Simulation summary

According to r2SCAN on HSE06 geometries, Ga on Al's site next to Y on Al's site in wurtzite AlN [P63mc] (charge +1, spin 1/2, about C1 symmetry) has an integrated spin density summed over all Al sites of 0.00 electrons, an integrated spin density summed over all Ga sites of -0.01 electrons, an integrated spin density summed over all N sites of 0.95 electrons and an integrated spin density summed over all Y sites of 0.05 electrons.
According to PBEsol on HSE06 geometries, Hf on Al's site next to a vacancy of O in α-Al2O3 [R-3c] (charge -2, spin 1/2, about C1 symmetry) has an integrated spin density summed over all Al sites of 0.32 electrons, an integrated spin density summed over all Hf sites of 0.40 electrons and an integrated spin density summed over all O sites of 0.28 electrons.
At the r2SCAN on HSE06 geometries level, Al replacing Ga paired with Zn replacing Ga (AlGa–ZnGa) in monoclinic Ga₂O₃ (charge +1, spin 1, on the Ga site with 4 O at a mean 1.84 Å and the Ga site with 6 O at a mean 2.00 Å, about C1 symmetry) shows an integrated spin density summed over all Al sites of -0.01 electrons, an integrated spin density summed over all Ga sites of -0.04 electrons, an integrated spin density summed over all O sites of 2.03 electrons and an integrated spin density summed over all Zn sites of 0.02 electrons.
According to DFT-HSE06, Al on Si's site next to interstitial Li in α-quartz SiO2 [P3221] (charge +1, spin 1/2, about C1 symmetry) (remark: HSE06, which gave the structure, may spread the hole too far) has an integrated spin density summed over all Al sites of -0.01 electrons, an integrated spin density summed over all Li sites of 0.00 electrons, an integrated spin density summed over all O sites of 1.02 electrons and an integrated spin density summed over all Si sites of -0.02 electrons.
At the DFT-HSE06 level, Al replacing Zr paired with La replacing Zr (AlZr–LaZr) in monoclinic ZrO₂ (q = -1, S = 1/2, approximately C1 symmetry) (remark: this charge is never the stable one) shows an integrated spin density summed over all Al sites of 0.00 electrons, an integrated spin density summed over all La sites of 0.01 electrons, an integrated spin density summed over all O sites of 1.02 electrons and an integrated spin density summed over all Zr sites of -0.03 electrons.
At the DFT-HSE06 level, Al on Zr's site next to Ti on Hf's site in HfZrO4 [Pc] (polar orthorhombic phase, Hf and Zr in alternate (001) planes, charge 0, spin 1/2, about C1 symmetry) (remark: a lower, rearranged state exists) shows an integrated spin density summed over all Al sites of -0.01 electrons, an integrated spin density summed over all Hf sites of -0.01 electrons, an integrated spin density summed over all O sites of 1.03 electrons, an integrated spin density summed over all Ti sites of 0.00 electrons and an integrated spin density summed over all Zr sites of -0.01 electrons.
At the DFT-HSE06 level, Al replacing Hf paired with Sc replacing Hf (AlHf–ScHf) in polar orthorhombic HfO₂ [Pca2₁] (q = -1, S = 1/2, approximately C1 symmetry) (remark: this charge is never the stable one; the electron may be partly the host's own) shows an integrated spin density summed over all Al sites of -0.01 electrons, an integrated spin density summed over all Hf sites of -0.01 electrons, an integrated spin density summed over all O sites of 1.02 electrons and an integrated spin density summed over all Sc sites of 0.00 electrons.
At the DD-PBE0 on HSE06 geometries level, Al replacing In paired with Mo replacing In (AlIn–MoIn) in bixbyite In₂O₃ [Ia3̄] (charge +1, spin 1, on the In site with 6 O at a mean 2.18 Å and the In site with 6 O at a mean 2.19 Å, about C1 symmetry) shows an integrated spin density summed over all Al sites of 0.01 electrons, an integrated spin density summed over all In sites of 0.06 electrons, an integrated spin density summed over all Mo sites of 1.63 electrons and an integrated spin density summed over all O sites of 0.31 electrons.
According to r2SCAN on HSE06 geometries, Al replacing Zn paired with Cu replacing Zn (AlZn–CuZn) in B4 ZnO (net charge +1, electron spin 1/2, roughly Cs local symmetry) has an integrated spin density summed over all Al sites of 0.00 electrons, an integrated spin density summed over all Cu sites of 0.68 electrons, an integrated spin density summed over all O sites of 0.30 electrons and an integrated spin density summed over all Zn sites of 0.02 electrons.